When Cr2HfZr2S8 (C2/m) is calculated with r²SCAN, the calculated energy band gap is 0.00 eV.
When IrY4Te3 (I4/mmm) is calculated with OFR2 (remark: doubtful: it includes the strain energy of another functional's geometry), the ΔE vs. Cmmm order is 184.4 meV/atom.
We ran PBEsol on Au5Cr (C2/m) (+1% uniaxial strain along [001]) and found that its magnetic moment is 0.00 μ_B/atom.
We ran HSE06 on ordered PbS0.25Te0.75 (P4/mmm) and found that its calculated energy band gap is 0.59 eV.
We ran HSE06+D3 on C4H4S2 (P2_1) (remark: doubtful) and found that its direction-averaged hole mass m_h (harmonic mean) is 3.639 m0.
We ran PBEsol on V2PtGe4 (R-3m) (remark: doubtful: it relaxed to a cell whose proportions differ from the given one's by over 8%) and found that its formation energy is -0.17 eV per atom.
We ran WC on TcNa2F6 (P-3m1) and found that its formation energy is -2.42 eV per atom.
We ran PBEsol on Pt4PdNi7 (P-1) and found that its density of states within about 0.4 eV of the Fermi energy is 1.487 states/eV per atom, its spin polarization around the Fermi energy is -47.84 % and its largest single-site spin moment (m_max) is 0.743 μ_B.
When Ni2Ru3Ba (P6/mmm) is calculated with PET-OMat-S (machine-learned potential), the elastic constant C44 is 57.27 GPa and the ν_H is 0.373.
We ran PET-OMAD-S (machine-learned potential) on In4Pd2CaSrSi2 (C2) and found that its shear modulus (VRH average) is 30.19 GPa, its modulus of elasticity (Hill average) is 78.88 GPa, its ν_H is 0.306, its longitudinal sound speed in the polycrystalline material is 4.061 km s⁻¹, its transverse wave speed c_T in a polycrystalline solid is 2.146 km s⁻¹ and its elastic Debye temperature θ_D is 256.1 K.
We ran HSE06 on cesium lead iodide (Cmcm) (+1.6% biaxial strain in the (001) plane, other dimensions held) and found that its calculated minimum direct band gap is 3.139 eV and its 50th-percentile optical transition energy is 5.445 eV.
When PtZrHfTe6 (P3m1) is calculated with r2SCAN+rVV10, the average volume per atom is 29.3 Å^3/atom.
We ran HSE06 on HgLi2SiS2Se2 (Fmm2) (remark: doubtful) and found that its direction-averaged hole mass m_h (harmonic mean) is 0.958 m0.
We ran HSE06 on Cu12PtNi (P-1) and found that its average volume per atom is 12.1 Å^3/atom.
When CrTa7 (C2/m) is calculated with PET-OMat-S (machine-learned potential), the softest optical mode frequency at q = 0 (negative if unstable) is 87.38 cm⁻¹.
When InSiTe3 (P-31m) (+4.5% shear strain between [11-20] and [1-100]) is calculated with r2SCAN+D3(BJ), the calculated energy band gap is 0.56 eV.